[PBE] ScInBi2O6 (space group R3): volume = 14.6 Å3/atom
[PBEsol] CsMgCl3 (space group R-3m): volume = 26.8 Å3/atom